{"formula": "rhombohedral Ti6In3Sc2S16", "sg": "R3m", "xc": "DFT (r2SCAN)", "largest atomic moment [μB]": 0.88, "magnetisation [T]": 0.00, "lead of parallel spins over the best other order [meV per magnetic atom]": -15}
{"formula": "trigonal AlMn6Nb2Ti3", "sg": "P-3m1", "xc": "DFT (r2SCAN)", "largest atomic moment [μB]": 2.66, "magnetisation [T]": 0.00, "size of the spin polarisation at Fermi level [%]": 0.00}
{"formula": "orthorhombic RhSc2O5", "sg": "Pmn2_1", "xc": "DFT (r2SCAN)", "remark": "the magnetic order is undecided", "net moment [μB per atom]": 0.02}
{"formula": "KAgI2", "sg": "P-421m", "xc": "r2SCAN+rVV10", "energy of formation [eV per atom]": -0.90}
{"formula": "rhombohedral Y2Sr3Sb4", "sg": "R3c", "xc": "DFT (r2SCAN)", "energy of formation [eV per atom]": -1.24}
{"formula": "Cd2Zn5Fe2S10", "sg": "P-4", "xc": "r2SCAN+rVV10", "shear modulus [GPa]": 24, "Young's modulus [GPa]": 62}
{"formula": "orthorhombic CrV2H6", "sg": "Immm", "xc": "the RPA on the volume (on r2SCAN's orbitals)", "volume by the RPA [Å³ per atom]": 6.34}
{"formula": "monoclinic Ir6Ba7O19", "sg": "C2/m", "xc": "DFT (r2SCAN)", "gain of a spin spiral over the lowest collinear order [meV per magnetic atom]": 0.0, "share of a twist's cost that competing couplings take away [%]": 170, "angle from collinear of the spiral's nearest spins that turn [°]": 0.00, "twist of the spin spiral [° per nm]": 0}
{"formula": "tetragonal VTiMg2N4", "sg": "I-4m2", "xc": "DFT (PBEsol)", "energy of formation [eV per atom]": -1.20}
{"formula": "trigonal V2Ni6O11", "sg": "P-3", "xc": "r2SCAN+U", "net moment [μB per atom]": 0.00}
{"formula": "hexagonal AlIn2O4", "sg": "P6_3/mmc", "xc": "DFT (r2SCAN)", "volume [Å³ per atom]": 11.9}
{"formula": "tetragonal molybdenum monoboride (110)", "xc": "DFT (r2SCAN)", "surface energy [J/m²]": 2.80}